formula  space group  system  method  input bandgap (HSE06+SOC) [eV]
AlCu2GaS2Se2  C2  -  r²SCAN's bands fitted to HSE06's (with spin-orbit coupling)  2.17
AlBS4Zn  I-4  -  r²SCAN's bands fitted to HSE06's (with spin-orbit coupling)  4.10
MgSn2O3  Pnma  -  r²SCAN's bands fitted to HSE06's (with spin-orbit coupling)  1.62
MgGe2O3  Pnma  -  r²SCAN's bands fitted to HSE06's (with spin-orbit coupling)  2.28
CuAu-ordered AlAs2Ga  P-4m2  -  r²SCAN's bands fitted to HSE06's (with spin-orbit coupling)  1.77
La2GeCl2  P-3m1  temperature: 900, bands: hse06, carriers: electrons, doping: 19  r²SCAN's bands fitted to HSE06's (with spin-orbit coupling)  0.74
AgGa2AsSe2  I-4m2  -  r²SCAN's bands fitted to HSE06's (with spin-orbit coupling)  0.77
Mg2S3Zn  Cc  -  r²SCAN's bands fitted to HSE06's (with spin-orbit coupling)  4.12